First-principles data

crystal; symmetry; functional; calculated electronic band gap [eV]
K2AgBi; P63/mmc; HSE06; 0.00
K2PdP2; Cmcm; an optimally tuned hybrid with spin-orbit coupling; 1.92